Calculations on the (110) face of CsKSiH6 (F-43m) (11.4 Å thick) with LDA yield a calculated lowest direct band-gap energy E_dir of 1.851 eV.
With HISS+SOC, we obtain for the (100) face of La2ScGe2 (P4/mbm) (14.9 Å thick) a calculated electronic band gap of 0.00 eV.
Calculations on HfTa2Zr3GaBi2 (Amm2) with LDA yield a DOS near E_F (about ±0.4 eV) of 0.672 states/eV per atom.
With PBEsol+D3(BJ), we obtain for the (110) face of SrSiAs2 (I-42d) (10.1 Å thick) (remark: doubtful: it includes the strain energy of another functional's geometry) a specific surface energy of 0.89 J/m2.
With r2SCAN+SOC, we obtain for the W_Hf defect (6-fold site) in Hf3Ge2 (P4/mbm) (1-in-18 replacement) a DOS near E_F (about ±0.4 eV) of 0.558 states/eV per atom.
With HSE06+D3, we obtain for an isolated sheet of indium monotelluride (InTe) (R-3m) (3-layer stack) a valence band maximum below the vacuum level of 5.29 eV.
With LDA, we obtain for the (11-20) face of MgPb3S4 (R-3m) (4.0 Å thick) (remark: doubtful: it includes the strain energy of another functional's geometry) a specific surface energy of 0.36 J/m2.
Calculations on the (010) face of NiCu5Al6 (Cmmm) (18.5 Å thick) with HSE06 (remark: doubtful: it includes the strain energy of another functional's geometry) yield a specific surface energy of 0.77 J/m2.
With r²SCAN, we obtain for a neutral Al vacancy in V4AuAlC2 (P-6m2) (32-atom cell) a DOS near E_F (about ±0.4 eV) of 0.602 states/eV per atom.
With LDA, we obtain for the (10-10) face of HgBi2 (P-3m1) (7.8 Å thick) (remark: doubtful: it includes the strain energy of another functional's geometry) a specific surface energy of 0.53 J/m2.
Calculations on the Fe_Ni defect (11-fold site) in Ni2Sn (P6_3/mmc) (1-in-24 replacement) with PBEsol yield a DOS near E_F (about ±0.4 eV) of 0.629 states/eV per atom, a spin polarisation of the electronic states near the Fermi level of -6.10 %, a net magnetic moment of the simulation cell (spin only) of 1.88 μB and a maximum local spin moment of 1.714 μB.
Calculations on a neutral Ti-on-Au antisite in Ti3AuC (Cmcm) (30-atom cell, from the pure elements) with SOGGA11 (remark: doubtful: it includes the strain energy of another functional's geometry) yield an energy of formation of 2.01 eV.
Calculations on the (11-20) face of SrHfSb2 (R-3m) (4.2 Å thick) with r²SCAN yield a calculated lowest direct band-gap energy E_dir of 1.200 eV.
With SCAN, we obtain for the Zn_Si defect in AlB2-type yttrium disilicide (1-in-16 replacement) a DOS near E_F (about ±0.4 eV) of 0.474 states/eV per atom.
With HSE06, we obtain for Hf substituting for Er in ErMn2Si2 (I4/mmm) (1 in 5) (remark: doubtful: the cells may be in different spin or electronic states, so their differences needn't come from the stated change) a DOS near E_F (about ±0.4 eV) of 0.402 states/eV per atom, a spin polarisation of the electronic states near the Fermi level of -16.78 %, a net magnetic moment of the simulation cell (spin only) of 36.09 μB and a maximum local spin moment of 2.914 μB.
Calculations on the (010) face of Cu2SiTe3 (Cc) (6.2 Å thick) with LDA (remark: doubtful: it includes the strain energy of another functional's geometry) yield a specific surface energy of 0.38 J/m2.
Calculations on the Cu_Co defect in melilite-type Ba2CoSi2O7 (1-in-4 replacement) with DD-PBE0 yield a calculated HOMO-LUMO gap of 4.117 eV, a net magnetic moment of the simulation cell (spin only) of 10 μB and a maximum local spin moment of 2.644 μB.
With r²SCAN, we obtain for the (100) face of In3P2As (C2) (12.6 Å thick) a conduction band minimum below the vacuum level of 4.03 eV.
With r2SCAN+rVV10, we obtain for the (110) face of HfZr4Ag (P4/mmm) (6.6 Å thick) a specific surface energy of 1.84 J/m2.
With PET-OMat-S (machine-learned potential), we obtain for a neutral Y vacancy (site 3 of 3) in Y5PdCu4 (P4/mmm) (40-atom cell, from the pure elements) an energy of formation of 2.05 eV.
Calculations on the neutral V_O defect in ScCu2O4 (I4_1/a) (28-atom supercell) with PBEsol+DMFT yield a highest long-lived on-site d-electron moment in the paramagnetic (PM) phase of 0.599 μB and a largest unscreened (instantaneous) d-shell local moment of 0.903 μB.
Calculations on Nb2CoAl3 (P63/mmc) with r²SCAN yield an a of 5.119 Å, a unit cell dimension c of 7.751 Å, a ρ_calc of 6.149 g/cm3, an average nearest-neighbour interatomic distance of 2.557 Å and an average bond length from Co to its 6 closest atoms of 2.436 Å.
Calculations on Ta5CdSe12 (Cm) (middle pair) with rVV10 yield a minimum distance between the two cadmium atoms of 4.654 Å.
Calculations on the As_N defect (site 3 of 3) in Mg3MoN4 (Pmn2_1) (1-in-16 replacement) with B1WC yield a calculated largest eigenvalue gap in the neighborhood of the Fermi level of 3.093 eV and a calculated HOMO-LUMO gap of 3.093 eV.
Calculations on the Zn_Ga defect in Mo2GaC MAX phase (P6_3/mmc) (1-in-8 replacement) with r2SCAN+SOC yield a ΔE_sub of 0.33 eV.
Calculations on the (11-20) face of MgLa2MnO6 (R-3) (5.5 Å thick) with r²SCAN yield a specific surface energy of 1.28 J/m2.
Calculations on the Si_Ga defect (next to 4 N) in Ga3AlN3As (Cm) (5.56% Si substitution) with r²SCAN yield a DOS near E_F (about ±0.4 eV) of 0.050 states/eV per atom.
Calculations on the neutral Ru_i defect in Ru3Te8 (R-3) (supercell of 33 atoms, under ruthenium-rich conditions) with SevenNet-0 (machine-learned potential) yield an energy of formation of -0.96 eV.
With r²SCAN, we obtain for the (001) face of CoCr2Se4 (C2/m) (5.4 Å thick) (remark: doubtful) a workfunction of 5.33 eV.
With HSE06, we obtain for the (001) face of BaY3Ru (Pmma) (13.3 Å thick) a workfunction of 2.72 eV.
With PBEsol, we obtain for BeTl2GeTe4 (I-42m) a modulus of rigidity (Hill average) of 15.61 GPa, a Hill-averaged Young's modulus of 39.96 GPa, an elastic stiffness constant C11 of 44.33 GPa, an elastic stiffness constant C12 of 20.92 GPa, an elastic stiffness constant C13 of 18.47 GPa and an elastic stiffness constant C33 of 72.57 GPa.
With HSE06, we obtain for Mo substituting for Ir in fcc Ir (Fm-3m) (1 in 27) a DOS near E_F (about ±0.4 eV) of 0.594 states/eV per atom.